Simulation summary

## Ag15Pd [P-6m2, No. 187], neutral Pd_i defect, 32 atoms per supercell
DFT-r2SCAN results
displacement d_max of the most displaced host atom: 0.563 Å

## Al3Ni2Pt [Pmmm, No. 47]
DFT-PBEsol results
density of states within about 0.4 eV of the Fermi energy: 0.416 states/eV per atom